Compound  Case  Functional  Remark  Initial-state gallium 1s core-electron binding energy minus its mean value in the film without defects [eV]  Initial-state ΔBE(Ga 1s) vs. the same atom without the defect [eV]
amorphous InGaZnO4 with a low mass density of 5.24 g cm⁻³  Ga atom (bonded to 4 O; 2.94 Å from the defect) at interstitial H (charge -1; as H on metal; nearest metals Ga at 1.6 Å, In at 2.0 Å, Ga at 2.9 Å, Ga at 3.1 Å and Ga at 3.1 Å)  r2SCAN  not checked against measurements; a learned potential made the glass; usually not the lowest form at this charge; without the cell's charged background, about 0.2 eV higher per unit of positive charge; with the core hole its sign may differ  -0.04  -0.08